At the r²SCAN level, a (100) film of Rb2CdF2Cl2 (slab thickness of about 9 Å, surface indexed in the ordered cell) shows an E_vac − E_CBM of 1.95 eV.
According to r²SCAN, a (100) film of Rb3NiO2 (t ≈ 9 Å, outermost Rb atoms replaced with Cs) has an E_vac − E_CBM of 1.43 eV.
At the r2SCAN+SOC level, a neutral vacant Sc site (6-fold site) in Sc2RhGeSi in C2/m, monoclinic (supercell size: 30 atoms, reference: pure elements) (remark: doubtful: it includes the strain energy of another functional's geometry) shows a formation energy of 3.21 eV.
According to HSE, the (110) surface of WTiO4 in Pmc21 (3.6 Å film) has a calculated smallest direct gap of 1.476 eV.
According to HSE, the (100) SrPtAuSn2 surface in P4/nmm, tetragonal (d_slab = 9.4 Å) has a workfunction of 3.99 eV.
According to GGA-PBEsol, the (010) Al4PAsSb2 surface in Cm, monoclinic (d_slab = 4.1 Å) has an E_vac − E_CBM of 3.82 eV.
According to r2SCAN+SOC, neutral antisite Se on the Ta sublattice (site 2 of 2) in Ta2W2SSe7 in P3m1, trigonal (36-atom host supercell) has a density of states N(E) averaged over approximately EF ± 0.4 eV of 0.232 states/eV per atom.
At the GGA-PBEsol level, SrPb2Zr3F18 in Immm, orthorhombic shows a mixing energy relative to SrZrF6 and PbZrF6 in the Fm-3m structure of 0.142 meV atom⁻¹.
According to GGA-PBEsol, neutral antisite vanadium on the Ta sublattice in ZrTaV4 in F-43m, cubic (24-atom host supercell) has a density of states N(E) averaged over approximately EF ± 0.4 eV of 1.576 states/eV per atom.
According to DD-r2SCANH, an Al atom occupying a Ga lattice site in H3GaNF3 in C2, monoclinic (1-in-6 replacement) (remark: doubtful: the cells may differ in a second way, such as a distortion that only some of them made, so their differences needn't come from the stated change) has a calculated max. energy gap near EF of 10.98 eV and a calculated HOMO-LUMO energy gap ΔEHL of 10.98 eV.
According to OFR2, CsKNaUCl6 in F-43m, cubic has a me* of 0.51 m_0.
At the WC level, the (110) MgYAu2 surface in P4/mmm, tetragonal (d_slab = 4.8 Å) shows a workfunction of 3.54 eV.
At the HSE06+D3 level, Te2O3F2 in P-1, triclinic shows a mean atomic volume of 15.0 Å^3/atom.
At the GGA-PBEsol level, the (100) Li4OBr2 surface in I4/mmm, tetragonal (d_slab = 3.9 Å) shows a calculated smallest direct gap of 4.001 eV.
At the HSE level, the (010) TlFeBr3 surface in Pnma, orthorhombic (d_slab = 3.8 Å) shows an E_vac − E_CBM of 3.24 eV.
At the DFT-LDA level, FeIn2S4 in I-42m, tetragonal shows a net spin moment of 0.57 μB/atom.
According to SevenNet-0 (machine-learned potential), Zr2Ni3CuGa2 in P3m1, trigonal has a Voigt–Reuss–Hill shear modulus of 37.52 GPa, a modulus of elasticity (Hill average) of 103.9 GPa, an elastic constant C11 of 201.2 GPa, an elastic constant C12 of 132.6 GPa, an elastic constant C13 of 115.6 GPa and an elastic constant C33 of 222.4 GPa.
At the HISS level, an Au atom occupying a Pd lattice site in Ta3Pd2 in I4/mmm, tetragonal (dopant: Au, 25%) shows a density of states N(E) averaged over approximately EF ± 0.4 eV of 0.504 states/eV per atom.
At the optB88-vdW level, the (11-20) BaZn2Sb2 surface in P-3m1, trigonal (d_slab = 6.8 Å) shows a calculated energy band gap of 0.71 eV.
At the r²SCAN level, SrMg2Zn2O5 in C2/m shows a me* of 0.33 m_0.
At the TM level, ZrSnS4 in Cm, monoclinic (remark: doubtful: it includes the strain energy of another functional's geometry) shows an E_form of -1.05 eV/atom.
According to GGA-PBEsol, MgCN2 in R-3m, rhombohedral has a hole effective mass mh* harmonically averaged over directions of 1.176 m_0.
At the HISS level, a (010) film of Pd6AuZn2 (thickness ≈ 11 Å, indexed as {001} in the underlying tetragonal cell, Cu substituted for the outermost Pd) shows a calculated energy band gap of 0.00 eV.
At the GGA-PBEsol level, a Ga atom occupying an Al lattice site (7-fold site) in YPd4Al3 in R-3m, rhombohedral (1-in-12 replacement) shows a density of states N(E) averaged over approximately EF ± 0.4 eV of 0.418 states/eV per atom.
According to r²SCAN, a (010) film of PtNi2 (t ≈ 11 Å, outermost Ni atoms replaced with Co) has a net spin moment of 0.90 μB/atom.
According to HSE, the (010) LaAu6 surface in C2/c, monoclinic (d_slab = 7.8 Å) has a workfunction of 3.98 eV.
At the r2SCAN+D3(BJ) level, a sheet of PoHgSe2 in C2/m, monoclinic (N = 4 layers) shows a hole effective mass mh* harmonically averaged over directions of 0.644 m_0.
According to MS0, the (100) Ba2AgSbO6 surface in I4/m, tetragonal (d_slab = 5.6 Å) has an IP of 5.44 eV.
At the mBEEF level, CsLuTe2 in P63/mmc shows a calculated smallest direct gap of 2.617 eV.
At the optB86b-vdW level, the (10-10) Hf6GaSb2 surface in P-62m, hexagonal (d_slab = 19.4 Å) shows a density of states N(E) averaged over approximately EF ± 0.2 eV of 0.731 states/eV per atom.
At the PET-MAD-S 1.6+D3(BJ) (machine-learned potential) level, Sb4Se4TeS in C2/m shows an E_form of -0.24 eV/atom.
At the HISS level, the (001) Li2O surface in P42/mnm, tetragonal (d_slab = 4.6 Å) shows an IP of 6.18 eV.